Computed values

Compound, Symmetry, System, Method, "Nearest-neighbour distance dNN of Pt (neighbour: O), charge +2 [Å]", "off-center distance of the Pt dopant, charge state +2 [Å]", "Nearest-neighbour distance dNN of Pt (neighbour: O), charge 0 [Å]", "off-center distance of the Pt dopant, charge state 0 [Å]", "Nearest-neighbour distance dNN of Pt (neighbour: O), charge -1 [Å]", "off-center distance of the Pt dopant, charge state -1 [Å]"
ordered Hf0.5Zr0.5O2, Cmmm, platinum at the zirconium position, DD-RSH-CAM, 1.96, 0.06, 2.02, 0.01, 2.05, 0.00